Relaxed structures from a DFT study of K substituting for Au at the Σ7 (321)[-111] symmetric tilt grain boundary in fcc Au; one K atom per 0.32 nm² of boundary, pulled along its normal at 0 K with the lateral lattice held, 44-site bicrystal 5.1 Å across at its narrowest with boundaries 12 Å apart

They can include metastable forms, forms that only their symmetry keeps from distorting, and reference structures, such as a clean host or a free molecule. Many lattices were held, and may come from another functional. Learned potentials proposed many of the starting structures, and made any amorphous part.

A periodic cell (42 Au and 2 K atoms), relaxed in r2SCAN with the lattice held, which leaves a compressive stress of 4.1 GPa along z:
44
Lattice="4.7654 4.4576 0 -2.3827 4.4576 0 0 0 24.8526" pbc="T T T"
Au 3.652 5.699 0.597
Au 1.108 7.368 1.188
Au 1.111 4.381 1.63
Au 1.176 1.541 2.039
Au -1.234 3.204 2.636
Au 3.573 4.795 3.283
Au 1.181 6.339 3.809
Au 1.178 3.479 4.301
Au -1.179 5.092 4.833
Au -1.19 2.23 5.4
Au 3.565 3.825 5.964
Au 1.207 5.437 6.498
Au 1.204 2.578 6.991
Au -1.188 4.124 7.514
Au 3.619 5.713 8.163
Au 1.207 7.375 8.758
Au 1.273 4.537 9.173
Au 1.277 1.552 9.613
Au -1.271 3.222 10.198
Au 1.061 3.374 11.615
K 3.749 4.927 11.609
Au 1.013 6.293 11.618
Au -1.278 3.217 13.024
Au 1.266 1.548 13.615
Au 1.263 4.535 14.057
Au 1.198 7.375 14.465
Au 3.608 5.713 15.062
Au -1.199 4.121 15.71
Au 1.192 2.577 16.235
Au 1.195 5.438 16.728
Au 3.553 3.825 17.26
Au 3.563 6.687 17.826
Au -1.191 5.092 18.39
Au 1.167 3.479 18.925
Au 1.17 6.339 19.417
Au 3.562 4.793 19.941
Au -1.244 3.203 20.59
Au 1.167 1.541 21.183
Au 1.101 4.38 21.599
Au 1.097 7.365 22.039
Au 3.645 5.694 22.624
Au 1.361 2.623 24.044
K -1.376 3.989 24.035
Au 1.313 5.542 24.041

A periodic cell (42 Au and 2 K atoms), relaxed in r2SCAN with the lattice held, which leaves a tensile stress of 0.4 GPa along z:
44
Lattice="4.7654 4.4576 0 -2.3827 4.4576 0 0 0 25.5981" pbc="T T T"
Au 3.768 5.702 0.594
Au 1.257 7.345 1.282
Au 1.246 4.416 1.722
Au 1.269 1.55 2.129
Au -1.103 3.206 2.731
Au 3.69 4.815 3.377
Au 1.289 6.36 3.953
Au 1.281 3.504 4.436
Au -1.082 5.121 4.982
Au -1.099 2.27 5.561
Au 3.645 3.877 6.107
Au 1.282 5.475 6.702
Au 1.272 2.638 7.189
Au -1.123 4.21 7.719
Au 3.673 5.788 8.383
Au 1.283 7.438 8.926
Au 1.335 4.606 9.491
Au 1.36 1.681 9.878
Au -1.222 3.333 10.424
K 3.716 4.961 11.854
Au 0.986 3.393 11.997
Au 0.879 6.261 12.138
Au -1.393 3.21 13.395
Au 1.118 1.566 14.082
Au 1.129 4.496 14.519
Au 1.105 7.36 14.925
Au 3.476 5.704 15.531
Au -1.318 4.096 16.175
Au 1.082 2.552 16.752
Au 1.091 5.407 17.234
Au 3.454 3.789 17.78
Au 3.471 6.641 18.36
Au -1.274 5.034 18.904
Au 1.09 3.438 19.499
Au 1.099 6.274 19.988
Au 3.494 4.7 20.517
Au -1.304 3.123 21.182
Au 1.085 1.474 21.721
Au 1.034 4.306 22.287
Au 1.006 7.229 22.679
Au 3.592 5.576 23.221
K -1.343 3.95 24.649
Au 1.387 5.515 24.797
Au 1.494 2.648 24.944

A periodic cell (42 Au and 2 K atoms), relaxed in r2SCAN with the lattice held, which leaves a tensile stress of 1.3 GPa along z:
44
Lattice="4.7654 4.4576 0 -2.3827 4.4576 0 0 0 26.3437" pbc="T T T"
Au 3.94 5.768 0.736
Au 1.507 7.376 1.367
Au 1.467 4.481 1.858
Au 1.462 1.598 2.309
Au -0.89 3.257 2.877
Au 3.874 4.829 3.513
Au 1.493 6.406 4.081
Au 1.465 3.546 4.601
Au -0.895 5.174 5.105
Au -0.903 2.296 5.71
Au 3.809 3.907 6.245
Au 1.464 5.506 6.839
Au 1.441 2.667 7.428
Au -0.958 4.297 7.801
Au 3.871 5.818 8.573
Au 1.493 7.47 9.036
Au 1.509 4.653 9.661
Au 1.672 1.855 10.303
Au -0.97 3.485 10.438
K 3.737 4.994 12.004
Au 0.831 3.465 12.424
Au 0.761 6.323 12.8
Au -1.552 3.156 13.894
Au 0.882 1.548 14.532
Au 0.919 4.444 15.02
Au 0.925 7.327 15.464
Au 3.275 5.668 16.038
Au -1.491 4.093 16.673
Au 0.89 2.517 17.244
Au 0.917 5.377 17.763
Au 3.276 3.748 18.264
Au 3.281 6.627 18.871
Au -1.429 5.015 19.407
Au 0.915 3.415 19.999
Au 0.935 6.256 20.596
Au 3.334 4.625 20.957
Au -1.498 3.102 21.735
Au 0.877 1.449 22.198
Au 0.863 4.266 22.818
Au 0.688 7.055 23.488
Au 3.335 5.429 23.593
K -1.357 3.927 25.168
Au 1.563 5.456 25.604
Au 1.624 2.594 25.99

A periodic cell (42 Au and 2 K atoms), relaxed in r2SCAN with the lattice held, which leaves a tensile stress of 1.7 GPa along z:
44
Lattice="4.7654 4.4576 0 -2.3827 4.4576 0 0 0 27.0893" pbc="T T T"
Au -0.643 1.526 0.884
Au 1.704 7.596 1.469
Au 1.669 4.683 1.975
Au 1.661 1.808 2.453
Au -0.69 3.47 3.015
Au 4.069 5.024 3.649
Au 1.687 6.612 4.194
Au 1.659 3.746 4.738
Au -0.711 5.377 5.25
Au -0.705 2.491 5.835
Au 3.999 4.101 6.396
Au 1.646 5.709 6.929
Au 1.66 2.832 7.61
Au -0.761 4.463 7.945
Au -0.681 1.555 8.695
Au 1.728 7.67 9.227
Au 1.717 4.865 9.683
Au -0.606 3.656 10.573
Au 2.005 2.115 10.734
K 3.742 4.872 12.231
Au 0.616 3.245 12.923
Au 0.627 6.164 13.332
Au 3.026 7.397 14.426
Au 0.679 1.328 15.014
Au 0.714 4.24 15.519
Au 0.724 7.116 15.996
Au 3.075 5.454 16.559
Au -1.684 3.899 17.193
Au 0.698 2.311 17.738
Au 0.725 5.176 18.282
Au 3.096 3.546 18.794
Au 3.091 6.431 19.379
Au -1.615 4.822 19.939
Au 0.739 3.214 20.473
Au 0.725 6.09 21.154
Au 3.145 4.458 21.49
Au 3.067 7.367 22.238
Au 0.656 1.253 22.771
Au 0.667 4.059 23.227
Au 2.989 5.267 24.118
Au 0.377 6.808 24.28
K -1.359 4.051 25.776
Au 1.768 5.678 26.468
Au 1.756 2.758 26.879

A periodic cell (42 Au and 2 K atoms), relaxed in r2SCAN with the lattice held, which leaves a tensile stress of 3.8 GPa along z:
44
Lattice="4.7654 4.4576 0 -2.3827 4.4576 0 0 0 27.8349" pbc="T T T"
Au -0.611 1.541 0.974
Au 1.766 7.597 1.543
Au 1.716 4.705 2.027
Au 1.7 1.828 2.562
Au -0.644 3.489 3.137
Au 4.112 5.026 3.761
Au 1.719 6.615 4.308
Au 1.699 3.764 4.848
Au -0.685 5.385 5.409
Au -0.684 2.497 5.971
Au 4.035 4.098 6.555
Au 1.665 5.705 7.086
Au 1.693 2.825 7.752
Au -0.729 4.445 8.16
Au -0.662 1.557 8.839
Au 1.765 7.662 9.464
Au 1.767 4.841 9.859
Au -0.485 3.588 10.806
Au 2.144 2.12 11.155
K 3.772 4.857 12.532
Au 0.557 3.234 13.286
Au 0.58 6.166 13.801
Au 3.006 7.381 14.893
Au 0.628 1.325 15.461
Au 0.678 4.217 15.946
Au 0.693 7.094 16.48
Au 3.037 5.434 17.055
Au -1.72 3.896 17.679
Au 0.674 2.307 18.225
Au 0.693 5.158 18.766
Au 3.077 3.535 19.328
Au 3.077 6.423 19.888
Au -1.643 4.823 20.473
Au 0.729 3.216 21.003
Au 0.701 6.095 21.67
Au 3.124 4.475 22.079
Au 3.057 7.365 22.756
Au 0.629 1.26 23.383
Au 0.629 4.08 23.775
Au 2.879 5.335 24.723
Au 0.25 6.802 25.073
K -1.375 4.064 26.45
Au 1.839 5.689 27.203
Au 1.813 2.754 27.719

A periodic cell (42 Au and 2 K atoms), relaxed in r2SCAN with the lattice held, which leaves a tensile stress of 5.7 GPa along z:
44
Lattice="4.7654 4.4576 0 -2.3827 4.4576 0 0 0 28.5805" pbc="T T T"
Au -0.623 1.592 1.058
Au 1.783 7.635 1.62
Au 1.718 4.754 2.073
Au 1.701 1.876 2.642
Au -0.635 3.534 3.257
Au 4.12 5.057 3.872
Au 1.708 6.634 4.417
Au 1.705 3.787 4.957
Au -0.692 5.399 5.57
Au -0.699 2.505 6.112
Au 4.041 4.092 6.714
Au 1.651 5.691 7.244
Au 1.69 2.814 7.899
Au -0.728 4.418 8.396
Au -0.672 1.537 8.995
Au 1.77 7.639 9.71
Au 1.776 4.816 10.047
Au -0.382 3.465 11.059
Au -0.151 6.539 11.538
K 3.804 4.795 12.851
Au 0.536 3.181 13.639
Au 0.547 6.107 14.228
Au 3.019 7.329 15.348
Au 0.614 1.286 15.91
Au 0.677 4.167 16.363
Au 0.694 7.046 16.93
Au 3.03 5.388 17.545
Au -1.726 3.866 18.161
Au 0.685 2.289 18.707
Au 0.69 5.136 19.246
Au 3.086 3.524 19.858
Au 3.093 6.419 20.401
Au -1.647 4.832 21.004
Au 0.743 3.234 21.533
Au 0.705 6.112 22.188
Au 3.122 4.507 22.684
Au 3.065 7.387 23.285
Au 0.624 1.286 24
Au 0.617 4.109 24.335
Au 2.776 5.458 25.348
Au 2.544 2.386 25.83
K -1.409 4.126 27.14
Au 1.859 5.739 27.928
Au 1.848 2.812 28.521

A periodic cell (42 Au and 2 K atoms), relaxed in r2SCAN with the lattice held, which leaves a tensile stress of 5.1 GPa along z:
44
Lattice="4.7654 4.4576 0 -2.3827 4.4576 0 0 0 29.326" pbc="T T T"
Au 3.512 5.683 1.422
Au 1.064 7.245 1.561
Au 1.166 4.439 2.462
Au 1.206 1.601 2.853
Au -1.168 3.21 3.444
Au 3.657 4.781 4.1
Au 1.225 6.404 4.607
Au 1.221 3.491 5.266
Au -1.157 5.085 5.808
Au -1.179 2.225 6.363
Au 3.563 3.823 6.918
Au 1.185 5.417 7.459
Au 1.18 2.504 8.12
Au -1.253 4.127 8.627
Au 3.573 5.699 9.284
Au 1.197 7.308 9.873
Au 1.235 4.471 10.265
Au 1.336 1.667 11.169
Au -1.111 3.229 11.307
Au -0.037 2.32 13.698
K 3.063 3.722 13.696
Au -0.853 4.761 13.698
Au -1.115 3.234 16.089
Au 1.333 1.672 16.226
Au 1.231 4.477 17.131
Au 1.192 7.315 17.523
Au 3.567 5.707 18.113
Au -1.259 4.135 18.769
Au 1.174 2.512 19.277
Au 1.179 5.426 19.937
Au 3.557 3.832 20.477
Au -1.186 2.234 21.033
Au -1.163 5.094 21.589
Au 1.214 3.501 22.129
Au 1.218 6.414 22.79
Au 3.65 4.792 23.294
Au -1.176 3.22 23.954
Au 1.2 1.61 24.542
Au 1.162 4.447 24.934
Au 1.061 7.251 25.836
Au 3.509 5.688 25.974
Au 3.247 4.155 28.361
K -0.668 5.19 28.361
Au 2.43 6.594 28.361

A periodic cell (42 Au and 2 K atoms), relaxed in r2SCAN with the lattice held, which leaves a tensile stress of 6.7 GPa along z:
44
Lattice="4.7654 4.4576 0 -2.3827 4.4576 0 0 0 30.0716" pbc="T T T"
Au 3.471 5.688 1.472
Au 1.036 7.257 1.57
Au 1.168 4.484 2.617
Au 1.2 1.632 2.953
Au -1.179 3.215 3.551
Au 3.668 4.809 4.2
Au 1.225 6.43 4.774
Au 1.222 3.509 5.409
Au -1.167 5.086 5.962
Au -1.184 2.228 6.527
Au 3.564 3.828 7.09
Au 1.175 5.405 7.644
Au 1.173 2.484 8.279
Au -1.271 4.106 8.853
Au 3.575 5.701 9.501
Au 1.197 7.283 10.101
Au 1.229 4.43 10.435
Au 1.36 1.66 11.484
Au -1.075 3.229 11.581
Au -0.061 2.337 14.047
K 3.048 3.704 14.043
Au -0.895 4.764 14.042
Au -1.078 3.234 16.509
Au 1.359 1.664 16.603
Au 1.227 4.436 17.652
Au 1.194 7.289 17.988
Au 3.573 5.706 18.588
Au -1.273 4.112 19.237
Au 1.17 2.491 19.809
Au 1.173 5.411 20.445
Au 3.562 3.834 20.998
Au -1.186 2.234 21.563
Au -1.169 5.092 22.126
Au 1.22 3.516 22.68
Au 1.222 6.436 23.316
Au 3.666 4.814 23.888
Au -1.181 3.22 24.537
Au 1.198 1.637 25.137
Au 1.165 4.49 25.472
Au 1.033 7.26 26.523
Au 3.47 5.69 26.616
Au 3.287 4.158 29.082
K -0.655 5.217 29.083
Au 2.455 6.584 29.08

A periodic cell (42 Au and 2 K atoms), relaxed in r2SCAN with the lattice held, which leaves a tensile stress of 7.1 GPa along z:
44
Lattice="4.7654 4.4576 0 -2.3827 4.4576 0 0 0 30.258" pbc="T T T"
Au 3.45 5.688 1.49
Au 1.017 7.258 1.574
Au 1.157 4.494 2.658
Au 1.19 1.638 2.982
Au -1.188 3.214 3.585
Au 3.661 4.812 4.229
Au 1.22 6.435 4.82
Au 1.218 3.513 5.448
Au -1.176 5.085 6.002
Au -1.19 2.229 6.573
Au 3.561 3.829 7.14
Au 1.167 5.399 7.693
Au 1.168 2.479 8.322
Au -1.275 4.102 8.915
Au 3.574 5.7 9.556
Au 1.2 7.277 10.162
Au 1.231 4.419 10.485
Au 1.375 1.654 11.569
Au -1.058 3.223 11.653
Au -0.056 2.337 14.136
K 3.056 3.696 14.129
Au -0.891 4.762 14.136
Au -1.053 3.226 16.619
Au 1.38 1.657 16.701
Au 1.239 4.42 17.784
Au 1.206 7.276 18.109
Au 3.585 5.7 18.714
Au -1.265 4.103 19.356
Au 1.178 2.481 19.948
Au 1.178 5.4 20.576
Au 3.573 3.829 21.13
Au -1.178 2.229 21.698
Au -1.163 5.086 22.268
Au 1.23 3.514 22.821
Au 1.23 6.435 23.448
Au 3.67 4.814 24.041
Au -1.18 3.215 24.686
Au 1.196 1.638 25.29
Au 1.163 4.495 25.612
Au 1.021 7.258 26.699
Au 3.453 5.687 26.781
Au 3.287 4.15 29.266
K -0.661 5.219 29.262
Au 2.455 6.576 29.262

A periodic cell (42 Au and 2 K atoms), relaxed in PBEsol with the lattice held, which leaves a compressive stress of 4.3 GPa along z:
44
Lattice="4.7135 4.4091 0 -2.3567 4.4091 0 0 0 24.5818" pbc="T T T"
Au 3.609 5.649 0.585
Au 1.108 7.295 1.152
Au 1.115 4.34 1.614
Au 1.173 1.53 2.01
Au -1.212 3.17 2.605
Au 3.536 4.743 3.239
Au 1.171 6.278 3.751
Au 1.168 3.44 4.254
Au -1.163 5.035 4.771
Au -1.173 2.202 5.334
Au 3.532 3.779 5.893
Au 1.199 5.373 6.413
Au 1.197 2.536 6.916
Au -1.168 4.073 7.427
Au 3.58 5.643 8.061
Au 1.194 7.282 8.653
Au 1.252 4.475 9.055
Au 1.26 1.521 9.515
Au -1.244 3.167 10.078
Au 1.071 3.345 11.48
K 3.722 4.859 11.475
Au 1.028 6.221 11.482
Au -1.25 3.164 12.875
Au 1.251 1.518 13.442
Au 1.243 4.473 13.904
Au 1.185 7.283 14.301
Au 3.571 5.643 14.896
Au -1.178 4.07 15.529
Au 1.188 2.535 16.042
Au 1.191 5.373 16.544
Au 3.522 3.777 17.062
Au 3.531 6.61 17.624
Au -1.173 5.034 18.184
Au 1.159 3.44 18.703
Au 1.162 6.276 19.206
Au 3.527 4.739 19.717
Au -1.221 3.169 20.352
Au 1.165 1.53 20.943
Au 1.107 4.338 21.346
Au 1.099 7.292 21.806
Au 3.603 5.646 22.37
Au 1.331 2.593 23.772
K -1.363 3.954 23.766
Au 1.288 5.468 23.771

A periodic cell (42 Au and 2 K atoms), relaxed in PBEsol with the lattice held, which leaves a tensile stress of 1.1 GPa along z:
44
Lattice="4.7135 4.4091 0 -2.3567 4.4091 0 0 0 25.3193" pbc="T T T"
Au 3.652 5.601 0.627
Au 1.141 7.224 1.225
Au 1.149 4.317 1.652
Au 1.189 1.506 2.122
Au -1.18 3.137 2.704
Au 3.556 4.713 3.337
Au 1.183 6.257 3.883
Au 1.175 3.437 4.376
Au -1.166 5.027 4.934
Au 3.531 6.614 5.492
Au 3.514 3.792 6.051
Au 1.173 5.382 6.61
Au 1.166 2.564 7.103
Au -1.207 4.107 7.648
Au 3.529 5.683 8.28
Au 1.16 7.314 8.863
Au 1.201 4.503 9.336
Au 1.209 1.597 9.76
Au -1.303 3.22 10.355
Au 0.979 3.37 11.823
K 3.671 4.902 11.818
Au 0.904 6.22 11.829
Au -1.309 3.216 13.287
Au 1.2 1.593 13.886
Au 1.193 4.499 14.311
Au 1.153 7.312 14.78
Au 3.52 5.68 15.364
Au -1.216 4.104 15.997
Au 1.158 2.562 16.543
Au 1.164 5.381 17.035
Au 3.506 3.791 17.593
Au 3.523 6.612 18.152
Au -1.174 5.025 18.711
Au 1.168 3.435 19.27
Au 1.175 6.254 19.762
Au 3.548 4.71 20.308
Au -1.187 3.135 20.941
Au 1.182 1.504 21.522
Au 1.142 4.314 21.996
Au 1.133 7.22 22.421
Au 3.647 5.598 23.016
Au 1.437 2.594 24.487
K -1.329 3.914 24.479
Au 1.365 5.445 24.484

A periodic cell (42 Au and 2 K atoms), relaxed in PBEsol with the lattice held, which leaves a tensile stress of 2.5 GPa along z:
44
Lattice="4.7135 4.4091 0 -2.3567 4.4091 0 0 0 26.0567" pbc="T T T"
Au 3.573 5.592 0.878
Au 1.168 7.211 1.369
Au 1.111 4.311 1.665
Au 1.183 1.531 2.266
Au -1.161 3.169 2.865
Au 3.561 4.694 3.527
Au 1.193 6.241 4.024
Au 1.179 3.441 4.514
Au -1.151 5.039 5.097
Au 3.533 6.613 5.657
Au 3.502 3.777 6.214
Au 1.172 5.374 6.799
Au 1.158 2.574 7.291
Au -1.209 4.123 7.785
Au 3.514 5.648 8.448
Au 1.168 7.287 9.039
Au 1.241 4.507 9.649
Au 1.19 1.606 9.947
Au -1.225 3.225 10.433
Au 0.849 3.2 12.171
K 3.644 4.785 12.161
Au 0.579 5.895 12.182
Au -1.239 3.215 13.897
Au 1.167 1.595 14.393
Au 1.224 4.496 14.696
Au 1.153 7.278 15.286
Au 3.497 5.641 15.888
Au -1.224 4.112 16.548
Au 1.145 2.567 17.048
Au 1.156 5.369 17.537
Au 3.488 3.771 18.119
Au 3.519 6.606 18.68
Au -1.164 5.031 19.236
Au 1.168 3.434 19.822
Au 1.182 6.233 20.314
Au 3.549 4.683 20.808
Au -1.172 3.161 21.471
Au 1.173 1.522 22.063
Au 1.099 4.301 22.675
Au 1.153 7.202 22.97
Au 3.563 5.583 23.453
Au 1.77 2.923 25.206
K -1.305 4.029 25.191
Au 1.495 5.615 25.198

A periodic cell (42 Au and 2 K atoms), relaxed in PBEsol with the lattice held, which leaves a tensile stress of 3.6 GPa along z:
44
Lattice="4.7135 4.4091 0 -2.3567 4.4091 0 0 0 28.2691" pbc="T T T"
Au 3.482 5.62 1.338
Au 1.081 7.179 1.553
Au 1.136 4.36 2.277
Au 1.175 1.566 2.733
Au -1.174 3.176 3.297
Au 3.571 4.698 3.948
Au 1.193 6.3 4.412
Au 1.18 3.437 5.05
Au -1.164 5.027 5.573
Au 3.528 6.601 6.124
Au 3.508 3.766 6.677
Au 1.163 5.356 7.2
Au 1.151 2.494 7.836
Au -1.228 4.095 8.3
Au 3.519 5.616 8.952
Au 1.17 7.227 9.516
Au 1.209 4.432 9.973
Au 1.264 1.614 10.696
Au -1.137 3.172 10.91
Au 0.012 2.252 13.192
K 3.086 3.678 13.192
Au -0.704 4.719 13.192
Au -1.136 3.173 15.473
Au 1.263 1.615 15.687
Au 1.209 4.433 16.411
Au 1.17 7.228 16.867
Au 3.519 5.618 17.431
Au -1.227 4.096 18.083
Au 1.151 2.495 18.547
Au 1.163 5.358 19.183
Au 3.508 3.768 19.706
Au 3.528 6.603 20.259
Au -1.164 5.029 20.811
Au 1.18 3.439 21.334
Au 1.193 6.302 21.971
Au 3.572 4.7 22.435
Au -1.174 3.178 23.086
Au 1.176 1.568 23.65
Au 1.136 4.361 24.106
Au 1.083 7.18 24.83
Au 3.482 5.622 25.045
Au 3.05 4.075 27.326
K -0.741 5.119 27.326
Au 2.334 6.542 27.326

A periodic cell (42 Au and 2 K atoms), relaxed in PBEsol with the lattice held, which leaves a tensile stress of 5.8 GPa along z:
44
Lattice="4.7135 4.4091 0 -2.3567 4.4091 0 0 0 29.0066" pbc="T T T"
Au 3.478 5.596 1.399
Au 1.097 7.168 1.582
Au 1.16 4.372 2.437
Au 1.193 1.569 2.845
Au -1.169 3.157 3.405
Au 3.593 4.709 4.057
Au 1.196 6.313 4.56
Au 1.184 3.438 5.199
Au -1.166 5.015 5.731
Au 3.526 6.597 6.286
Au 3.506 3.771 6.841
Au 1.154 5.349 7.372
Au 1.144 2.474 8.012
Au -1.252 4.078 8.516
Au 3.51 5.628 9.164
Au 1.149 7.217 9.726
Au 1.182 4.414 10.135
Au 1.246 1.617 10.988
Au -1.135 3.185 11.173
Au -0.072 2.282 13.539
K 3.007 3.656 13.537
Au -0.851 4.713 13.536
Au -1.135 3.19 15.902
Au 1.246 1.621 16.086
Au 1.181 4.419 16.94
Au 1.148 7.223 17.348
Au 3.509 5.634 17.911
Au -1.253 4.084 18.559
Au 1.142 2.48 19.063
Au 1.153 5.357 19.702
Au 3.505 3.778 20.234
Au 3.524 6.605 20.789
Au -1.168 5.023 21.344
Au 1.183 3.445 21.874
Au 1.194 6.32 22.515
Au 3.59 4.715 23.02
Au -1.17 3.166 23.666
Au 1.19 1.577 24.23
Au 1.157 4.38 24.638
Au 1.092 7.178 25.492
Au 3.472 5.61 25.676
Au 3.192 4.079 28.036
K -0.668 5.138 28.03
Au 2.411 6.509 28.046

A periodic cell (42 Au and 2 K atoms), relaxed in PBEsol with the lattice held, which leaves a tensile stress of 7.7 GPa along z:
44
Lattice="4.7135 4.4091 0 -2.3567 4.4091 0 0 0 29.744" pbc="T T T"
Au 3.463 5.586 1.452
Au 1.105 7.173 1.62
Au 1.18 4.398 2.587
Au 1.206 1.586 2.956
Au -1.165 3.153 3.51
Au 3.614 4.727 4.162
Au 1.202 6.331 4.715
Au 1.188 3.449 5.344
Au -1.17 5.015 5.885
Au 3.525 6.602 6.446
Au 3.506 3.779 7.007
Au 1.148 5.346 7.548
Au 1.135 2.465 8.176
Au -1.277 4.068 8.73
Au 3.501 5.642 9.378
Au 1.131 7.209 9.937
Au 1.158 4.396 10.305
Au 1.234 1.618 11.274
Au -1.125 3.204 11.44
Au -0.137 2.31 13.879
K 2.959 3.635 13.871
Au -0.936 4.727 13.886
Au -1.121 3.196 16.323
Au 1.237 1.613 16.493
Au 1.16 4.389 17.46
Au 1.133 7.202 17.828
Au 3.503 5.635 18.384
Au -1.278 4.061 19.034
Au 1.134 2.458 19.589
Au 1.146 5.341 20.217
Au 3.505 3.775 20.758
Au 3.523 6.597 21.319
Au -1.172 5.012 21.88
Au 1.188 3.446 22.421
Au 1.199 6.328 23.05
Au 3.61 4.723 23.605
Au -1.168 3.15 24.25
Au 1.2 1.583 24.81
Au 1.173 4.396 25.178
Au 1.096 7.175 26.145
Au 3.453 5.592 26.314
Au 3.272 4.063 28.75
K -0.626 5.158 28.753
Au 2.472 6.48 28.759

A periodic cell (42 Au and 2 K atoms), relaxed in PBEsol with the lattice held, which leaves a tensile stress of 2.0 GPa along z:
44
Lattice="4.7135 4.4091 0 -2.3567 4.4091 0 0 0 26.4255" pbc="T T T"
Au 3.495 5.602 1.01
Au 1.121 7.23 1.455
Au 1.049 4.33 1.675
Au 1.141 1.558 2.361
Au -1.177 3.196 2.942
Au 3.547 4.693 3.629
Au 1.183 6.244 4.09
Au 1.169 3.448 4.594
Au -1.154 5.046 5.174
Au 3.526 6.612 5.734
Au 3.492 3.768 6.293
Au 1.17 5.367 6.875
Au 1.156 2.571 7.378
Au -1.209 4.122 7.838
Au 3.517 5.619 8.523
Au 1.199 7.256 9.108
Au 1.293 4.485 9.793
Au 1.218 1.584 10.013
Au -1.153 3.212 10.456
Au 0.78 2.981 12.34
K 3.625 4.63 12.34
Au 0.369 5.583 12.339
Au -1.153 3.213 14.223
Au 1.22 1.585 14.667
Au 1.294 4.486 14.887
Au 1.2 7.256 15.572
Au 3.519 5.619 16.157
Au -1.206 4.121 16.842
Au 1.159 2.57 17.302
Au 1.172 5.366 17.806
Au 3.495 3.767 18.386
Au 3.528 6.611 18.946
Au -1.153 5.046 19.506
Au 1.17 3.448 20.086
Au 1.184 6.242 20.591
Au 3.549 4.691 21.05
Au -1.176 3.195 21.736
Au 1.141 1.558 22.32
Au 1.05 4.328 23.005
Au 1.123 7.228 23.225
Au 3.494 5.6 23.669
Au 1.972 3.23 25.552
K -1.283 4.183 25.552
Au 1.56 5.833 25.554

A periodic cell (42 Au and 2 K atoms), relaxed in PBEsol with the lattice held, which leaves a tensile stress of 2.1 GPa along z:
44
Lattice="4.7135 4.4091 0 -2.3567 4.4091 0 0 0 26.2411" pbc="T T T"
Au 3.525 5.596 0.966
Au 1.145 7.22 1.418
Au 1.072 4.318 1.665
Au 1.16 1.548 2.322
Au -1.171 3.186 2.912
Au 3.552 4.691 3.591
Au 1.187 6.241 4.061
Au 1.173 3.445 4.558
Au -1.153 5.043 5.142
Au 3.527 6.611 5.7
Au 3.496 3.769 6.26
Au 1.169 5.366 6.842
Au 1.154 2.57 7.339
Au -1.211 4.12 7.815
Au 3.512 5.627 8.489
Au 1.178 7.265 9.076
Au 1.262 4.492 9.726
Au 1.195 1.59 9.983
Au -1.193 3.212 10.443
K 3.637 4.714 12.248
Au 0.817 3.103 12.254
Au 0.481 5.753 12.256
Au -1.201 3.202 14.057
Au 1.185 1.576 14.52
Au 1.254 4.48 14.783
Au 1.17 7.255 15.419
Au 3.505 5.617 16.013
Au -1.219 4.108 16.687
Au 1.146 2.559 17.162
Au 1.161 5.357 17.66
Au 3.486 3.757 18.24
Au 3.518 6.599 18.802
Au -1.161 5.03 19.358
Au 1.165 3.432 19.943
Au 1.179 6.226 20.443
Au 3.545 4.675 20.91
Au -1.178 3.174 21.59
Au 1.153 1.535 22.175
Au 1.064 4.305 22.841
Au 1.134 7.208 23.085
Au 3.517 5.584 23.533
Au 1.892 3.089 25.377
K -1.298 4.107 25.367
Au 1.535 5.726 25.374

A periodic cell (42 Au and 2 K atoms), relaxed in RPBE with the lattice held, which leaves a compressive stress of 4.0 GPa along z:
44
Lattice="4.8478 4.5347 0 -2.4239 4.5347 0 0 0 25.2823" pbc="T T T"
Au 3.689 5.787 0.624
Au 1.115 7.478 1.24
Au 1.123 4.466 1.663
Au 1.174 1.576 2.079
Au -1.257 3.262 2.691
Au 3.635 4.874 3.348
Au 1.2 6.443 3.889
Au 1.198 3.538 4.373
Au -1.201 5.177 4.915
Au 3.637 6.798 5.491
Au 3.627 3.884 6.063
Au 1.229 5.521 6.61
Au 1.228 2.619 7.093
Au -1.205 4.191 7.63
Au 3.687 5.8 8.289
Au 1.259 7.483 8.897
Au 1.311 4.595 9.324
Au 1.32 1.586 9.743
Au -1.257 3.278 10.351
Au 1.084 3.404 11.814
K 3.827 4.995 11.804
Au 0.99 6.345 11.822
Au -1.27 3.27 13.265
Au 1.302 1.579 13.881
Au 1.295 4.592 14.304
Au 1.243 7.482 14.719
Au 3.675 5.796 15.333
Au -1.217 4.184 15.989
Au 1.218 2.615 16.53
Au 1.22 5.519 17.014
Au 3.618 3.88 17.555
Au 3.629 6.794 18.132
Au -1.21 5.172 18.704
Au 1.189 3.536 19.251
Au 1.19 6.439 19.734
Au 3.623 4.866 20.271
Au -1.269 3.258 20.93
Au 1.16 1.574 21.538
Au 1.107 4.463 21.966
Au 1.098 7.472 22.384
Au 3.676 5.779 22.992
K -1.407 4.063 24.445
Au 1.429 2.713 24.463
Au 1.336 5.654 24.455

A periodic cell (42 Au and 2 K atoms), relaxed in RPBE with the lattice held, which leaves a compressive stress of 1.0 GPa along z:
44
Lattice="4.8478 4.5347 0 -2.4239 4.5347 0 0 0 26.0407" pbc="T T T"
Au 3.674 5.741 0.747
Au 1.154 7.416 1.35
Au 1.127 4.441 1.691
Au 1.176 1.561 2.193
Au -1.225 3.245 2.814
Au 3.654 4.844 3.486
Au 1.214 6.419 4.031
Au 1.208 3.533 4.496
Au -1.19 5.174 5.08
Au 3.633 6.8 5.654
Au 3.608 3.891 6.225
Au 1.209 5.531 6.813
Au 1.203 2.647 7.278
Au -1.237 4.224 7.821
Au 3.644 5.82 8.495
Au 1.244 7.506 9.108
Au 1.294 4.626 9.623
Au 1.271 1.65 9.96
Au -1.253 3.326 10.557
Au 0.987 3.361 12.166
K 3.782 4.985 12.16
Au 0.745 6.182 12.175
Au -1.26 3.32 13.768
Au 1.259 1.643 14.372
Au 1.286 4.618 14.713
Au 1.238 7.497 15.213
Au 3.639 5.813 15.835
Au -1.24 4.214 16.507
Au 1.2 2.638 17.053
Au 1.207 5.523 17.517
Au 3.605 3.882 18.102
Au 3.629 6.791 18.675
Au -1.194 5.166 19.247
Au 1.205 3.527 19.834
Au 1.21 6.411 20.299
Au 3.651 4.834 20.843
Au -1.229 3.238 21.515
Au 1.171 1.554 22.132
Au 1.122 4.434 22.642
Au 1.146 7.41 22.98
Au 3.669 5.734 23.579
Au 1.668 2.876 25.19
K -1.368 4.075 25.182
Au 1.426 5.699 25.186
